formula	symmetry	case	method	remark	result
NiGe2	Cmce, orthorhombic	ε_biax = -1% in the (010) plane	DFT-PBEsol	doubtful	energy relative to the unstrained cell 2.318 meV/atom
VBSe	R-3m, rhombohedral	-	MS-B86bl	-	computed band gap 0.00 eV